Computed values

Compound & Symmetry & System & Method & Remark & Result \\
\hline
diamond cubic Si & - & pair made of Au at a substitutional site and interstitial vanadium, charge -1, spin 3/2, about C3v symmetry, nucleus: Si with 4 Si at 2.35 to 2.36 Å, 6.09 Å from the atom with the most spin, mean of 6 alike & r²SCAN on HSE06 geometries & sensitive to the k-mesh; the isotropic part lacks core polarization & ²⁹Si isotropic hf coupling (A$_{xx}$ + A$_{yy}$ + A$_{zz}$)/3 3.57 MHz; axial component b of the ²⁹Si hyperfine tensor (A∥ = a + 2b) 0.42 MHz \\
Br transfer from adsorbed SiH$_2$Br$_2$ to the Si/Ti-terminated C54-TiSi$_2$(131) surface (unit cell with a < b < c) to give SiH$_2$Br* and Br* & - & - & harmonic transition-state theory on RPBE//rev-vdW-DF2 & it probably has a faster way to split & log10 of the reverse rate coefficient in s⁻¹ per surface site at 300 °C, for unit coverages of the reacting species 1.4; log10 of the reaction probability per gas-surface collision at 300 °C 0.0 \\
a-InGaO (In:Ga = 2:1) & - & O atom (bonded to 3 In and 1 Ga; 2.64 Å from the defect) at interstitial H (charge -1; as H on metal; nearest metals In at 1.8 Å, In at 2.0 Å, Ga at 2.7 Å, In at 3.5 Å and In at 3.6 Å) & HSE06 on r²SCAN geometries & such values missed their lab check; a learned potential made the glass; usually not the lowest form at this charge; includes a lasting rearrangement of the glass & ¹⁷O quadrupole coupling constant (C_Q) 1.12 MHz \\
amorphous In-Zn oxide (In:Zn = 1:5) & - & O atom (bonded to 4 Zn at 1.92 to 2.06 Å), defect-free, quenched sample 6 & HSE06 on r²SCAN geometries & such values missed their lab check; a learned potential made the glass; the sign means little, as η is near 1 & ¹⁷O quadrupole coupling constant (C_Q) -2.32 MHz \\
P21/c Hf$_{0.5}$Zr$_{0.5}$O$_2$ with 12.5% of the cations replaced by Al and 6.25% by Mo & - & stress-free, Hf$_{13}$Zr$_{13}$Al$_4$Mo$_2$O$_{64}$ SQS supercell, one configuration & r²SCAN+rVV10 & - & effective coordination number around Mo 5.0; d$_{mean}$(Mo), bond length 1.895 Å; effective coordination number around O 3.0; d$_{mean}$(O), bond length 2.068 Å \\
vacancy-compensated La-doped zinc-blende ZnO (La on 8.33% and vacancies on 4.17% of cation sites) & - & stress-free, Zn$_{42}$La$_4$O$_{48}$ SQS supercell, one configuration & HSE06 on r²SCAN+rVV10 geometries & not checked against measurements & VBO vs. wurtzite phase, anion-site alignment 0.02 eV; CBO with respect to the wurtzite phase (anion-aligned, positive if higher than in wurtzite) -0.07 eV \\
OH⁻-induced splitting of Ga(OH)$_2$(H$_2$O)-AsH$_2$ (GaAs model cluster) at its Ga–As bond under aqueous conditions & - & 3 extra explicit H2O, [etchant] = 1 M, hydrolysis pathway & ωB97M-V/C-PCM//B3LYP-D4 & this method missed its lab check; includes the metal's uptake of water; the metal may hold too few waters & relative Gibbs energy of the intermediate with respect to the separated reactants, with the bond broken and no new group other than water on the metal, at 25 °C 0.9 kJ/mol \\
reaction CO* → C* + O* on Si-terminated NiSi2(111) precovered with 7.8 CO per nm² & - & periodic surface cell of 1.15 square nanometres & harmonic transition-state theory on rev-vdW-DF2 & this method missed its lab check on clean surfaces' barriers; the surface itself rearranges; an adsorbed state may be short-lived; the layer has a lower arrangement that the search missed; the layer is metastable & 200 °C forward rate constant, log10(k/s⁻¹) -2.2; 300 °C forward rate constant, log10(k/s⁻¹) 0.6; 400 °C forward rate constant, log10(k/s⁻¹) 2.5 \\
monoclinic ZrO$_2$ & - & F–Ti defect pair (F$_{\mathrm{O}}$–Ti$_{\mathrm{Zr}}$), charge 0, spin 1/2, on the O site with 3 Zr at a mean 2.09 Å, about C1 symmetry, nucleus: O with 1 Ti at 2.03 Å and 2 Zr at 2.05 to 2.11 Å, 2.03 Å from the atom with the most spin & DD-PBE0 on HSE06 geometries & - & ¹⁷O A$_{iso}$ 3.88 MHz; axial component of the ¹⁷O hyperfine tensor, (A∥ − A$_{iso}$)/2 -2.07 MHz; C$_Q$(¹⁷O) -1.22 MHz; net spin within the atom's Voronoi cell 0.015 electrons \\
monoclinic HfO2 & P21/c & S on O's site next to Ti on Hf's site, in its lowest form at each charge & r2SCAN meta-GGA & not checked against measurements & relaxation volume in charge state -1 with the Fermi level at the valence band maximum 7.1 Å3; ΔV$_{rel}$ (q = -1, E$_F$ = E$_C$) 6.2 Å3 \\
hexagonal La$_2$O$_3$ & P$\bar{3}$m1 & substitutional Si impurity at the La site, net magnetization 1 μB (q = 0), 0 μB (q = -1), metastable geometry for q = -1 & r2SCAN meta-GGA & one charge is never the lowest (negative U); depends on the cell's size & configuration coordinate displacement ΔQ for the 0/-1 transition 2.06 amu^½ Å; maximum displacement of any atom between the q = 0 and q = -1 geometries 0.08 Å \\
H_i defect in amorphous In-W oxide, cation ratio In:W = 14:1 & - & 156-atom model no. 5 & DD-PBE0 & a learned potential made the glass; the activation energy is too high, to judge by measurements on In-Ga-Zn oxides & percolation barrier for migration, referenced to the deepest site, charge +1 1.39 eV \\
Mo$_2$N & I4$_1$/amd & substitutional Sb impurity at the Mo site & r2SCAN meta-GGA & - & Sb Bader charge 0.33 e; Sb magnetic moment 0 Bohr magnetons; V$_{rel}$ 6.6 Å3; shortest antimony-nitrogen distance 2.34 Å; shortest antimony-molybdenum distance 2.74 Å \\
ordered In$_{0.75}$Al$_{0.25}$As & P$\bar{4}$3m & interstitial Au, ordered alloy, under the most favorable growth conditions for the defect, Δμ_Au = 0 eV relative to the elemental phase & r²SCAN+rVV10 with HSE06 band edges & a lower state may be missing; not checked against measurements & defect formation energy at the valence band maximum (q = +2) 1.41 eV; defect formation energy at the valence band maximum (q = +1) 1.01 eV; defect formation energy at the valence band maximum (q = -1) 3.49 eV; formation energy (E$_F$ = E$_g$/2) 1.53 eV \\
As atom with a dangling bond and two back bonds to Ga near the boundary between Al$_2$O$_3$ and As-terminated (001) GaAs & - & 0.7 Å into the GaAs from interface 1, the upper As-terminated (001) face of GaAs against Al2O3, total charge 0, reaction: among the atoms of As• + NH3, a step that breaks As-As, Al-N and N-H and forms As-N, As-H and Al-N & RPBE & one path at one site in one model; a more direct path may be much lower; not checked against measurements & forward barrier height 2.32 eV; reverse activation energy 1.60 eV \\
Al(CH$_3$)$_3$* → Al(CH$_3$)$_2$* + CH$_3$* on the (110) face of CoAl, Al/Co-terminated, with 3.3 PF$_3$ nm⁻² preadsorbed & - & periodic surface cell of 0.91 square nanometres & RPBE//rev-vdW-DF2 & no saddle, as the path falls straight to the products; DFT didn't follow the whole path & E$_{max}$(proposed path) − E(gas-phase reactant) 0.95 eV \\